Relaxed structures from a DFT study of a Ge dangling bond (backed by two Ge and one O) near the interface of GeO2 on Ge(001)

They can include metastable forms and reference structures, such as a clean host or a free molecule. Learned potentials proposed many of the starting structures, and made any amorphous part.

A reaction's end (Ge124H8NO63, net moment 1 μB), relaxed in r2SCAN:
196
Lattice="11.3532 0 0 0 11.3532 0 0.4811 -0.3806 28.5721" pbc="T T T"
H 4.355 9.234 0.047
O 5.039 4.786 0.094
O 5.773 0.586 0.599
O 3.173 2.824 0.804
O 8.577 8.217 0.786
H 11.148 5.42 1.023
Ge 7.209 1.375 1.311
Ge 2.017 7.438 1.292
Ge 9.751 9.473 1.299
Ge 1.965 1.649 1.39
Ge 4.289 4.02 1.503
Ge 10.186 4.349 1.529
Ge 3.865 9.15 1.474
Ge 7.458 7.099 1.661
Ge 8.607 11.19 2.638
Ge 0.194 2.739 2.74
Ge 2.952 5.63 2.73
Ge 0.192 8.405 2.653
Ge 3.055 11.175 2.663
Ge 5.922 2.791 2.833
Ge 5.743 8.349 2.846
Ge 8.754 5.588 3.025
Ge 4.494 1.244 4.136
Ge 10.088 1.253 4.074
Ge 1.539 9.881 4.13
Ge 1.57 4.187 4.176
Ge 7.2 9.852 4.159
Ge 7.275 4.162 4.315
Ge 4.414 6.896 4.26
Ge 10.231 7.042 4.258
Ge 3.04 2.718 5.519
Ge 8.732 2.681 5.587
Ge 2.985 8.417 5.554
Ge 8.697 8.455 5.559
Ge 5.867 11.249 5.64
Ge 0.136 11.252 5.578
Ge 5.832 5.542 5.704
Ge 0.226 5.578 5.669
Ge 1.596 1.325 6.958
Ge 7.311 1.297 7.038
Ge 10.132 4.127 7.013
Ge 7.298 7.02 6.999
Ge 4.426 9.809 6.998
Ge 10.098 9.838 7.03
Ge 4.42 4.093 7.053
Ge 1.645 6.996 7.051
Ge 3.014 -0.1 8.38
Ge 0.209 2.724 8.428
Ge 5.879 2.705 8.442
Ge 8.706 5.575 8.392
Ge 0.195 8.407 8.423
Ge 5.871 8.413 8.427
Ge 8.711 -0.105 8.478
Ge 3.037 5.553 8.472
Ge 4.436 1.287 9.827
Ge 7.303 4.162 9.815
Ge 10.14 6.964 9.822
Ge 1.628 9.835 9.819
Ge 10.159 1.314 9.874
Ge 1.612 4.12 9.883
Ge 4.483 6.981 9.862
Ge 7.278 9.824 9.876
Ge 8.736 2.783 11.242
Ge 3.064 8.44 11.245
Ge 8.742 8.39 11.239
Ge 0.242 -0.122 11.269
Ge 5.829 -0.106 11.27
Ge 3.051 2.691 11.29
Ge 5.889 5.536 11.265
Ge 11.532 5.548 11.27
Ge 7.258 1.386 12.591
Ge 7.345 6.941 12.631
Ge 1.641 6.988 12.603
Ge 1.669 1.239 12.74
Ge 4.474 4.12 12.701
Ge 10.145 4.137 12.744
Ge 4.444 9.842 12.744
Ge 10.179 9.805 12.659
Ge 8.71 -0.029 13.905
Ge 3.055 5.614 14.046
Ge 5.937 8.375 14.014
Ge 0.262 2.682 14.114
Ge 8.699 5.576 14.148
Ge 0.267 8.356 14.08
Ge 5.88 2.709 14.157
Ge 3.035 -0.148 14.3
Ge 7.378 9.862 15.293
Ge 10.132 1.227 15.437
Ge 4.438 7.092 15.421
Ge 1.688 4.157 15.474
Ge 10.193 6.973 15.51
Ge 7.27 4.164 15.589
Ge 4.547 1.267 15.687
Ge 1.603 9.681 15.703
Ge 9.193 8.918 16.591
Ge 8.977 2.872 16.834
Ge 11.378 5.301 16.842
Ge 10.97 10.713 16.799
Ge 3.334 3.067 16.938
Ge 5.624 5.516 16.879
Ge 6.042 11.078 16.891
O 10.154 4.088 17.293
O 4.444 4.344 17.524
H 2.73 6.94 17.566
Ge 2.681 8.462 17.61
H 6.945 0.529 17.828
O 8.355 8.558 18.116
O 6.356 6.411 18.222
Ge 4.654 9.69 18.334
O 11.204 0.013 18.443
O 8.566 2.141 18.412
O 2.404 2.57 18.367
N 0.657 5.926 18.429
H 1.031 5.165 18.991
H 11.244 6.339 18.957
O 1.769 8.857 19.098
O 3.967 -0.25 19.179
O 6.693 3.839 19.558
O 5.415 8.738 19.636
Ge 6.262 7.222 19.775
Ge 8.957 8.634 19.751
Ge 8.224 3.012 19.887
O 10.544 7.904 19.879
Ge 10.659 -0.228 20.077
Ge 2.507 2.891 20.084
O 9.078 10.341 20.16
O 3.805 4.027 20.324
O 9.537 4.089 20.28
Ge 0.74 8.576 20.438
O 1.066 3.747 20.559
O 7.797 7.615 20.55
Ge 5.458 4.364 20.709
Ge 3.886 0.179 20.857
O 10.822 1.282 20.919
O 5.536 6.094 20.913
O 2.635 1.396 20.972
O 0.397 10.169 21.053
O 7.973 1.907 21.215
O 5.462 0.779 21.314
Ge 10.888 3.98 21.387
O 1.358 7.673 21.781
O 3.489 10.136 21.82
O 10.923 5.588 22.007
Ge 6.484 1.919 22.138
O 5.854 3.556 22.215
O 5.658 8.347 22.608
Ge 10.977 1.305 22.688
O 10.619 3.013 22.822
Ge 0.425 6.753 22.947
Ge 4.375 9.44 23.149
O 9.833 0.165 23.292
O 3.316 2.741 23.461
O 1.1 1.011 23.59
O 10.422 7.578 23.732
O 6.886 1.5 23.764
H 3.854 3.45 23.835
O 7.685 6.402 23.799
Ge 6.094 7.158 23.847
O 4.656 6.119 24.052
O 1.665 6.195 24.058
O 3.193 8.593 24.116
O 4.966 10.787 24.098
Ge 2.044 2.167 24.508
Ge 3.171 6.922 24.629
Ge 6.482 0.06 24.654
Ge 9.22 6.716 24.694
O 7.861 10.33 24.68
Ge 9.437 -0.249 24.955
O 1.083 3.54 24.972
O 10.069 5.238 25.119
O 6.013 8.251 25.228
O 10.503 9.845 25.509
H 9.387 0.948 25.878
O 2.814 1.355 25.851
Ge 11.265 4.298 25.999
O 8.73 7.644 26.11
O 6.326 0.658 26.292
O 3.086 6.767 26.371
O 1.713 10.087 26.538
Ge 7.077 8.027 26.584
O 10.394 2.99 26.791
O 11.736 7.704 26.908
Ge 11.485 9.429 26.87
Ge 2.634 0.113 27.047
O 0.852 5.106 27.245
O 6.374 6.61 27.316
Ge 1.695 6.648 27.457
O 4.161 10.763 27.538
O 8.151 4.377 27.632
O 6.902 9.47 27.554
Ge 5.902 10.935 27.587
Ge 9.363 3.226 28.204
O 1.755 0.732 28.43
Ge 6.962 5.4 28.443
O 10.757 9.923 28.39
O 8.583 1.664 28.5

A reaction's end (Ge124H8NO63, net moment 1 μB), relaxed in r2SCAN:
196
Lattice="11.3532 0 0 0 11.3532 0 0.4811 -0.3806 28.5721" pbc="T T T"
O 5.05 4.77 0.099
H 4.344 9.26 0.051
O 5.769 0.591 0.584
O 3.164 2.832 0.804
O 8.58 8.231 0.781
H 11.14 5.434 1.023
Ge 7.199 1.38 1.313
Ge 2.025 7.445 1.306
Ge 9.756 9.481 1.306
Ge 1.968 1.657 1.414
Ge 4.286 4.02 1.509
Ge 10.183 4.362 1.537
Ge 3.867 9.167 1.482
Ge 7.463 7.113 1.664
Ge 8.604 11.199 2.638
Ge 0.19 2.751 2.746
Ge 2.956 5.636 2.738
Ge 0.191 8.413 2.659
Ge 3.055 11.186 2.68
Ge 5.915 2.793 2.84
Ge 5.744 8.36 2.849
Ge 8.751 5.601 3.031
Ge 4.49 1.254 4.15
Ge 10.08 1.267 4.075
Ge 1.532 9.896 4.135
Ge 1.566 4.199 4.182
Ge 7.197 9.865 4.162
Ge 7.268 4.175 4.314
Ge 4.412 6.91 4.265
Ge 10.228 7.054 4.266
Ge 3.034 2.731 5.525
Ge 8.724 2.695 5.586
Ge 2.978 8.433 5.553
Ge 8.691 8.468 5.562
Ge 0.125 11.267 5.579
Ge 5.865 11.261 5.647
Ge 0.223 5.592 5.673
Ge 5.827 5.555 5.706
Ge 1.583 1.342 6.959
Ge 7.304 1.315 7.04
Ge 10.121 4.144 7.012
Ge 1.636 7.019 7.049
Ge 7.289 7.035 7.002
Ge 4.417 9.825 7.001
Ge 10.087 9.855 7.033
Ge 4.412 4.109 7.056
Ge 2.998 -0.084 8.378
Ge 0.2 2.748 8.427
Ge 5.87 2.718 8.443
Ge 8.697 5.59 8.392
Ge 0.177 8.419 8.422
Ge 5.86 8.429 8.429
Ge 8.696 -0.09 8.477
Ge 3.03 5.581 8.462
Ge 4.417 1.305 9.825
Ge 7.288 4.184 9.814
Ge 10.115 6.987 9.829
Ge 1.614 9.843 9.814
Ge 10.146 1.332 9.863
Ge 1.599 4.163 9.87
Ge 4.472 6.999 9.867
Ge 7.263 9.841 9.88
Ge 0.224 -0.111 11.247
Ge 8.721 2.797 11.228
Ge 3.049 8.455 11.249
Ge 5.792 -0.109 11.265
Ge 3.04 2.737 11.264
Ge 5.883 5.561 11.266
Ge 11.524 5.586 11.266
Ge 8.708 8.4 11.255
Ge 7.22 1.4 12.556
Ge 1.618 7.026 12.628
Ge 10.16 9.823 12.649
Ge 1.663 1.27 12.678
Ge 4.452 4.163 12.698
Ge 10.128 4.173 12.717
Ge 7.283 6.985 12.675
Ge 4.416 9.846 12.769
Ge 8.649 -0.036 13.856
Ge 11.585 2.676 14.036
Ge 5.863 2.729 14.121
Ge 3.037 5.638 14.055
Ge 8.683 5.598 14.128
Ge 0.281 8.438 14.11
Ge 5.834 8.356 14.106
Ge 2.998 -0.106 14.259
Ge 10.088 1.237 15.34
Ge 7.338 9.867 15.286
Ge 1.723 4.077 15.404
Ge 10.163 7.034 15.49
Ge 4.553 1.259 15.638
Ge 7.258 4.171 15.551
Ge 4.301 7.08 15.607
Ge 1.626 9.77 15.762
Ge 11.333 5.222 16.632
Ge 9.193 8.993 16.58
Ge 8.932 2.85 16.748
Ge 10.946 10.788 16.716
Ge 3.382 3.033 16.927
Ge 5.648 5.489 16.856
Ge 6.021 11.087 16.888
O 10.112 4.09 17.209
Ge 2.839 8.253 17.371
O 4.482 4.303 17.535
H 6.904 0.565 17.82
O 6.448 6.398 18.172
O 8.425 8.791 18.176
O 10.828 0.238 18.319
O 8.538 2.165 18.344
Ge 4.647 9.644 18.31
O 2.471 2.541 18.378
N 0.565 5.489 18.457
H 1.377 6.117 18.608
H 0.745 4.577 18.889
H 11.146 5.926 18.973
O 2.152 7.579 19.079
O 3.961 11.039 19.19
O 6.761 3.871 19.551
O 10.716 7.697 19.582
O 5.519 8.734 19.589
Ge 6.361 7.212 19.723
Ge 9.152 8.514 19.735
Ge 8.281 3.016 19.835
Ge 10.948 10.982 19.939
O 1.045 10.002 19.963
Ge 2.623 2.866 20.091
O 9.661 4.027 20.219
Ge 0.967 8.275 20.153
O 3.853 4.075 20.328
O 1.106 3.633 20.5
O 7.94 7.51 20.476
O 9.551 10.049 20.486
Ge 5.523 4.378 20.702
Ge 3.989 0.139 20.859
O 5.627 6.108 20.891
O 11.206 0.991 20.973
O 2.811 1.419 21.029
O 8.067 1.908 21.17
O 5.593 0.706 21.273
Ge 10.969 3.923 21.384
O 3.549 10.122 21.834
O 11.088 5.562 21.903
O 1.154 7.943 21.852
Ge 6.574 1.889 22.094
O 5.907 3.512 22.178
O 5.685 8.327 22.614
Ge 11.109 1.201 22.709
O 10.656 2.898 22.751
Ge 0.385 6.8 22.927
Ge 4.422 9.435 23.172
O 9.946 0.084 23.307
O 3.36 2.808 23.52
O 1.208 0.997 23.662
O 6.968 1.483 23.727
O 10.32 7.518 23.683
O 7.646 6.323 23.817
Ge 6.078 7.12 23.847
H 3.891 3.521 23.897
O 4.622 6.102 24.027
O 1.64 6.254 24.024
O 3.223 8.607 24.134
O 5.01 10.799 24.097
Ge 6.53 0.068 24.643
Ge 2.098 2.208 24.563
Ge 3.157 6.932 24.624
Ge 9.174 6.661 24.708
O 7.891 10.317 24.665
O 1.056 3.549 24.945
Ge 9.476 -0.294 24.959
O 10.068 5.204 25.101
O 6.003 8.219 25.223
O 10.48 9.763 25.535
H 9.44 0.914 25.869
O 2.852 1.447 25.94
Ge 11.262 4.291 26.013
O 8.702 7.59 26.121
O 6.366 0.669 26.279
O 3.089 6.735 26.358
O 1.691 10.167 26.476
Ge 7.056 8.01 26.591
O 10.397 2.984 26.808
O 11.784 7.717 26.919
Ge 11.511 9.436 26.884
Ge 2.649 0.137 27.062
O 0.851 5.106 27.248
O 6.341 6.613 27.345
Ge 1.716 6.636 27.474
O 6.906 9.474 27.531
O 4.177 10.751 27.488
O 8.158 4.396 27.629
Ge 5.914 10.944 27.568
Ge 9.358 3.235 28.215
O 10.79 9.931 28.404
O 1.767 0.695 28.465
O 8.57 1.677 28.503
Ge 6.961 5.401 28.457

A reaction's end (Ge124H8NO63, net moment 1 μB), relaxed in r2SCAN:
196
Lattice="11.3532 0 0 0 11.3532 0 0.4811 -0.3806 28.5721" pbc="T T T"
O 5.016 4.794 0.1
H 4.34 9.263 0.052
O 5.779 0.572 0.584
O 3.153 2.816 0.814
O 8.568 8.218 0.784
H 11.141 5.421 1.027
Ge 7.206 1.368 1.305
Ge 2.022 7.429 1.283
Ge 9.75 9.464 1.307
Ge 1.957 1.639 1.424
Ge 4.274 4.013 1.506
Ge 10.175 4.349 1.524
Ge 3.855 9.155 1.479
Ge 7.446 7.098 1.655
Ge 8.594 11.181 2.64
Ge 0.172 2.735 2.746
Ge 2.937 5.623 2.736
Ge 0.184 8.388 2.651
Ge 3.043 11.168 2.689
Ge 5.907 2.778 2.828
Ge 5.728 8.343 2.848
Ge 8.736 5.582 3.021
Ge 4.479 1.241 4.147
Ge 10.062 1.251 4.079
Ge 1.515 9.871 4.138
Ge 1.545 4.184 4.18
Ge 7.179 9.848 4.16
Ge 7.252 4.158 4.311
Ge 4.391 6.894 4.266
Ge 10.21 7.034 4.259
Ge 3.013 2.712 5.523
Ge 8.701 2.676 5.592
Ge 2.956 8.412 5.565
Ge 8.668 8.446 5.56
Ge 0.104 11.244 5.58
Ge 5.844 11.242 5.647
Ge 5.805 5.533 5.706
Ge 0.196 5.569 5.673
Ge 1.558 1.324 6.958
Ge 7.277 1.294 7.045
Ge 10.094 4.127 7.019
Ge 7.263 7.016 7.003
Ge 4.394 9.81 7.006
Ge 10.061 9.833 7.034
Ge 4.389 4.085 7.057
Ge 1.608 6.989 7.054
Ge 2.97 -0.1 8.383
Ge 0.169 2.723 8.431
Ge 8.661 5.567 8.399
Ge 0.146 8.392 8.423
Ge 5.83 8.407 8.434
Ge 8.67 -0.112 8.483
Ge 5.84 2.691 8.456
Ge 3.006 5.55 8.47
Ge 4.376 1.287 9.845
Ge 7.255 4.158 9.826
Ge 10.075 6.967 9.836
Ge 1.585 9.816 9.806
Ge 10.112 1.311 9.873
Ge 1.568 4.133 9.879
Ge 4.445 6.97 9.872
Ge 7.227 9.823 9.886
Ge 0.198 -0.141 11.241
Ge 8.685 2.773 11.247
Ge 3.005 8.418 11.244
Ge 5.755 -0.14 11.286
Ge 3.005 2.725 11.298
Ge 5.859 5.544 11.282
Ge 11.479 5.552 11.268
Ge 8.676 8.391 11.263
Ge 7.162 1.387 12.577
Ge 1.559 7.007 12.625
Ge 1.619 1.232 12.688
Ge 10.1 4.141 12.739
Ge 4.419 4.164 12.725
Ge 7.256 6.973 12.694
Ge 10.13 9.812 12.652
Ge 4.364 9.787 12.775
Ge 8.613 -0.048 13.849
Ge 11.538 2.622 14.065
Ge 2.907 5.569 14.059
Ge 8.698 5.614 14.147
Ge 5.784 8.297 14.136
Ge 11.566 8.394 14.121
Ge 2.986 -0.126 14.247
Ge 5.805 2.72 14.153
Ge 7.324 9.809 15.251
Ge 10.001 1.247 15.352
Ge 1.64 4.012 15.454
Ge 7.224 4.2 15.515
Ge 10.201 6.964 15.579
Ge 4.496 1.222 15.658
Ge 1.519 9.832 15.702
Ge 3.779 6.676 16.071
Ge 9.167 8.952 16.569
Ge 10.854 10.805 16.72
Ge 8.869 2.889 16.759
Ge 11.38 5.175 16.85
Ge 6.089 11.12 16.834
Ge 3.342 2.962 16.996
Ge 5.635 5.383 16.963
H 2.887 5.758 16.998
O 9.951 4.197 17.203
Ge 2.906 8.588 17.35
O 4.746 3.926 17.539
H 6.987 0.642 17.705
O 6.402 6.391 18.223
O 8.358 8.855 18.162
O 10.836 0.248 18.321
O 8.478 2.166 18.338
Ge 4.788 9.765 18.364
O 2.458 2.504 18.469
N 0.71 5.291 18.522
H 1.47 5.958 18.596
O 2.103 7.782 18.784
H 11.319 5.581 19.15
O 4.057 -0.222 19.225
O 10.692 7.765 19.441
O 6.876 3.98 19.627
O 5.508 8.734 19.626
Ge 9.141 8.568 19.696
Ge 8.341 3.026 19.847
Ge 6.377 7.223 19.771
Ge 0.941 8.294 19.992
O 1.045 10.029 20.018
Ge 10.955 11.017 19.953
Ge 2.648 2.964 20.148
O 9.805 3.926 20.146
O 3.939 4.141 20.245
O 7.968 7.548 20.474
O 9.542 10.091 20.472
Ge 5.578 4.409 20.742
Ge 4.047 0.212 20.904
O 1.305 3.711 20.946
O 11.252 1.03 20.965
O 5.68 6.14 20.976
O 2.928 1.518 21.088
O 8.11 1.926 21.184
O 5.677 0.669 21.351
Ge 11.002 3.919 21.422
O 1.245 7.728 21.61
O 3.566 10.182 21.842
O 10.878 5.544 22.003
Ge 6.63 1.904 22.123
O 5.916 3.505 22.203
O 5.711 8.392 22.595
Ge 11.13 1.224 22.709
O 10.58 2.882 22.768
Ge 0.402 6.785 22.83
Ge 4.44 9.48 23.17
O 10.019 0.033 23.276
O 1.241 1.035 23.65
O 3.44 2.825 23.605
O 7.697 6.395 23.748
O 10.412 7.592 23.657
O 7.024 1.509 23.761
Ge 6.11 7.157 23.798
O 1.673 6.267 23.921
H 3.948 3.539 24.008
O 4.657 6.133 23.977
O 3.232 8.626 24.1
O 5.024 10.822 24.133
Ge 2.115 2.241 24.57
Ge 9.227 6.726 24.644
Ge 3.173 6.942 24.559
Ge 6.557 0.087 24.652
O 7.913 10.331 24.651
Ge 9.503 -0.284 24.926
O 1.056 3.582 24.915
O 10.074 5.255 25.091
O 6.018 8.226 25.199
O 10.482 9.78 25.554
H 9.472 0.953 25.799
O 2.81 1.477 25.981
Ge 11.256 4.314 25.982
O 8.726 7.619 26.076
O 6.397 0.672 26.295
O 3.079 6.721 26.294
O 1.704 10.156 26.485
Ge 7.078 8.01 26.557
O 10.386 3.005 26.775
O 11.785 7.718 26.918
Ge 11.517 9.438 26.89
Ge 2.647 0.138 27.068
O 0.848 5.107 27.234
O 6.368 6.605 27.307
Ge 1.726 6.631 27.434
O 6.901 9.457 27.524
O 4.183 10.763 27.486
O 8.128 4.362 27.631
Ge 5.922 10.934 27.563
Ge 9.358 3.226 28.194
Ge 6.947 5.396 28.439
O 10.795 9.918 28.416
O 1.76 0.663 28.483
O 8.593 1.658 28.503

A reaction's end (Ge124H8NO63, net moment 1 μB), relaxed in r2SCAN:
196
Lattice="11.3532 0 0 0 11.3532 0 0.4811 -0.3806 28.5721" pbc="T T T"
O 5.049 4.771 0.099
H 4.344 9.258 0.051
O 5.77 0.591 0.584
O 3.165 2.832 0.804
O 8.58 8.23 0.78
H 11.141 5.433 1.021
Ge 7.2 1.38 1.313
Ge 2.025 7.444 1.306
Ge 9.756 9.481 1.306
Ge 1.967 1.657 1.413
Ge 4.286 4.02 1.509
Ge 10.184 4.362 1.537
Ge 3.866 9.166 1.481
Ge 7.463 7.113 1.664
Ge 8.604 11.199 2.638
Ge 0.19 2.751 2.746
Ge 2.956 5.636 2.739
Ge 0.191 8.413 2.659
Ge 3.055 11.186 2.679
Ge 5.915 2.793 2.839
Ge 5.744 8.36 2.848
Ge 8.751 5.601 3.031
Ge 4.489 1.254 4.149
Ge 10.08 1.267 4.075
Ge 1.532 9.896 4.135
Ge 1.565 4.199 4.182
Ge 7.196 9.865 4.162
Ge 7.267 4.175 4.314
Ge 4.412 6.91 4.265
Ge 10.227 7.054 4.266
Ge 3.033 2.731 5.525
Ge 8.724 2.695 5.586
Ge 2.978 8.434 5.553
Ge 8.69 8.468 5.562
Ge 0.125 11.267 5.579
Ge 5.864 11.261 5.646
Ge 0.222 5.592 5.673
Ge 5.827 5.555 5.707
Ge 1.583 1.342 6.959
Ge 7.304 1.315 7.039
Ge 10.121 4.144 7.012
Ge 1.635 7.019 7.049
Ge 7.289 7.035 7.002
Ge 4.417 9.825 7.001
Ge 10.087 9.855 7.033
Ge 4.412 4.109 7.056
Ge 2.998 -0.084 8.378
Ge 0.2 2.748 8.427
Ge 5.869 2.718 8.443
Ge 8.697 5.59 8.392
Ge 0.176 8.419 8.421
Ge 5.86 8.429 8.429
Ge 8.696 -0.09 8.477
Ge 3.03 5.581 8.462
Ge 4.417 1.306 9.826
Ge 7.288 4.183 9.814
Ge 10.115 6.987 9.829
Ge 1.614 9.843 9.814
Ge 10.146 1.332 9.863
Ge 1.599 4.164 9.87
Ge 4.471 6.999 9.866
Ge 7.263 9.841 9.88
Ge 0.224 -0.111 11.247
Ge 8.721 2.797 11.229
Ge 3.048 8.455 11.249
Ge 5.792 -0.109 11.265
Ge 3.039 2.737 11.265
Ge 5.883 5.561 11.266
Ge 11.524 5.586 11.266
Ge 8.708 8.4 11.255
Ge 7.22 1.399 12.556
Ge 1.618 7.026 12.628
Ge 10.16 9.823 12.649
Ge 1.663 1.269 12.678
Ge 4.452 4.163 12.698
Ge 10.128 4.173 12.717
Ge 7.283 6.985 12.675
Ge 4.416 9.846 12.769
Ge 8.649 -0.036 13.856
Ge 11.585 2.675 14.036
Ge 5.864 2.729 14.121
Ge 3.037 5.638 14.055
Ge 8.683 5.598 14.127
Ge 0.281 8.438 14.11
Ge 5.833 8.355 14.106
Ge 2.998 -0.107 14.259
Ge 10.088 1.236 15.341
Ge 7.338 9.866 15.287
Ge 1.723 4.077 15.404
Ge 10.163 7.034 15.49
Ge 4.553 1.258 15.638
Ge 7.258 4.171 15.551
Ge 4.301 7.08 15.607
Ge 1.626 9.769 15.763
Ge 11.333 5.222 16.632
Ge 9.193 8.992 16.58
Ge 8.933 2.85 16.749
Ge 10.946 10.787 16.717
Ge 3.381 3.033 16.927
Ge 5.648 5.488 16.856
Ge 6.022 11.087 16.888
O 10.114 4.088 17.209
Ge 2.84 8.254 17.372
O 4.482 4.301 17.536
H 6.906 0.566 17.819
O 6.449 6.398 18.171
O 8.426 8.789 18.177
O 10.825 0.237 18.32
O 8.537 2.166 18.345
Ge 4.649 9.644 18.311
O 2.47 2.54 18.378
N 0.567 5.488 18.455
H 1.378 6.117 18.606
H 0.748 4.576 18.886
H 11.148 5.924 18.973
O 2.153 7.578 19.079
O 3.962 11.039 19.19
O 6.761 3.871 19.551
O 10.716 7.695 19.582
O 5.52 8.733 19.59
Ge 6.361 7.212 19.723
Ge 9.153 8.511 19.735
Ge 8.28 3.016 19.836
Ge 10.947 10.981 19.939
O 1.046 10.001 19.961
Ge 2.622 2.865 20.091
O 9.66 4.027 20.22
Ge 0.967 8.274 20.153
O 3.852 4.075 20.329
O 1.105 3.632 20.501
O 7.941 7.508 20.476
O 9.552 10.047 20.488
Ge 5.521 4.378 20.702
Ge 3.989 0.139 20.858
O 5.625 6.108 20.891
O 11.205 0.99 20.974
O 2.81 1.417 21.029
O 8.066 1.909 21.171
O 5.592 0.708 21.272
Ge 10.968 3.923 21.384
O 3.549 10.122 21.834
O 11.089 5.563 21.902
O 1.154 7.944 21.852
Ge 6.573 1.89 22.095
O 5.907 3.513 22.179
O 5.685 8.326 22.614
Ge 11.108 1.201 22.709
O 10.657 2.898 22.751
Ge 0.386 6.8 22.927
Ge 4.423 9.435 23.171
O 9.945 0.085 23.308
O 3.36 2.808 23.518
O 1.208 0.996 23.662
O 6.967 1.484 23.728
O 10.32 7.518 23.682
O 7.646 6.323 23.817
Ge 6.078 7.119 23.847
H 3.891 3.521 23.894
O 4.622 6.102 24.027
O 1.64 6.254 24.024
O 3.223 8.607 24.134
O 5.01 10.799 24.096
Ge 6.53 0.068 24.643
Ge 2.099 2.208 24.561
Ge 3.157 6.932 24.623
Ge 9.175 6.661 24.707
O 7.89 10.318 24.665
O 1.057 3.548 24.945
Ge 9.475 -0.294 24.96
O 10.069 5.204 25.101
O 6.003 8.219 25.223
O 10.48 9.763 25.535
H 9.439 0.914 25.87
O 2.854 1.446 25.938
Ge 11.263 4.29 26.012
O 8.702 7.59 26.121
O 6.365 0.669 26.279
O 3.089 6.736 26.358
O 1.692 10.167 26.476
Ge 7.056 8.01 26.59
O 10.397 2.984 26.807
O 11.785 7.717 26.919
Ge 11.512 9.436 26.884
Ge 2.649 0.137 27.061
O 0.852 5.106 27.247
O 6.341 6.613 27.345
Ge 1.717 6.636 27.474
O 6.906 9.474 27.531
O 4.177 10.751 27.489
O 8.158 4.396 27.629
Ge 5.914 10.944 27.568
Ge 9.358 3.235 28.215
O 10.791 9.931 28.404
O 1.767 0.697 28.463
O 8.57 1.677 28.503
Ge 6.961 5.401 28.457
